First-principles data

Task: estimate the r²SCAN result for PtGaSe (space group P21/c).
Answer: formation energy from the elements -0.63 eV atom⁻¹

Task: estimate the r2SCAN+rVV10 result for HgVO3 (space group C2/m).
Answer: formation energy from the elements -1.89 eV atom⁻¹

Task: estimate the r²SCAN result for CaPt5Si3 (space group C2) (ISPIN = 1).
Answer: formation energy from the elements -0.70 eV atom⁻¹

Q: What does r²SCAN give for Pd2Pb3 (space group P63/mmc)?
A: The formation energy from the elements is -0.24 eV atom⁻¹.

Task: estimate the r²SCAN result for Pd2PtH2 (space group Immm).
Answer: formation energy from the elements -0.01 eV atom⁻¹

Q: What does r²SCAN give for Zr2PtN (space group Cmcm)?
A: The formation energy from the elements is -1.46 eV atom⁻¹.

Task: estimate the HSE06 result for CaSn2N2 (space group P-3m1).
Answer: formation energy from the elements -0.24 eV atom⁻¹

Task: estimate the r2SCAN+rVV10 result for Hf2TiC2Cl2 (space group R-3m).
Answer: formation energy from the elements -1.51 eV atom⁻¹

Q: What does r2SCAN+rVV10 give for La2ZnO4 (space group I4/mmm)?
A: The formation energy from the elements is -3.08 eV atom⁻¹.

Task: estimate the r²SCAN result for RbSnF3 (space group P21/m).
Answer: formation energy from the elements -2.70 eV atom⁻¹

Task: estimate the r2SCAN+rVV10 result for LuAgSe2 (space group R3m).
Answer: formation energy from the elements -1.33 eV atom⁻¹

Task: estimate the PBEsol result for Ca2NiRhH6 (space group Fm-3m).
Answer: formation energy from the elements -0.61 eV atom⁻¹